First-principles data

* cubic diamond (C), substitutional Ni, charge +1, spin 1/2, about C2v symmetry, nucleus: C with 4 C at 1.47 to 1.55 Å, 2.59 Å from the atom with the most spin, mean of 2 alike: DFT-HSE06 ¹³C hyperfine A-tensor eigenvalue closest to zero -1.21 MHz, A(¹³C) principal value (second largest in magnitude) -7.60 MHz, ¹³C hyperfine tensor eigenvalue with the largest absolute value -8.22 MHz, core contribution to A_iso(¹³C) -0.26 MHz